{"formula": "the gas-phase dissociative ionization e⁻ + NiCl2(NHMe2) → NiCl(NHMe2) + Cl⁺ + 2 e⁻", "xc": "ωB97M-V//ωB97X-D3(BJ)", "remark": "not checked against measurements", "thermochemical threshold energy at 0 K [eV]": 16.35}
{"formula": "dissociative attachment of a free electron to BFBr2 (gas phase, products BBr2⁻ and F)", "xc": "PBE0-D3(BJ)//ωB97X-D3(BJ)", "remark": "not checked against measurements", "thermochemical threshold energy at 0 K [eV]": 5.39}
{"formula": "the gas-phase dissociative electron attachment e⁻ + CF3CHFCHF2 → CHF2CHCF3⁻ + F", "case": "parent molecule: 1,1,1,2,3,3-hexafluoropropane", "xc": "CCSD(T)//ωB97X-D3(BJ)", "remark": "not checked against measurements", "thermochemical threshold energy at 0 K [eV]": 2.32}
{"formula": "gas-phase dissociative ionization e⁻ + SbCl2(NHMe) → SbCl(NHMe) + Cl⁺ + 2 e⁻", "xc": "PBE0-D3(BJ)//ωB97X-D3(BJ)", "remark": "not checked against measurements", "thermochemical threshold energy at 0 K [eV]": 16.46}